First-principles data

## Si in Fd-3m, ordered alloy with Ge on 1 of 32 Si sites, neutral Si31Ge cell of symmetry I-43m, in shear on (111) along [11-2], other stresses relaxed
r2SCAN results
relative volume change at 1.4% shear strain: 0.0 %
relative volume change at 3.5% shear strain: 0.0 %
relative volume change at 7% shear strain: -0.1 %
relative volume change at 10.5% shear strain: -0.3 %
relative volume change at 14% shear strain: -0.6 %
relative volume change at 17.5% shear strain: -0.9 %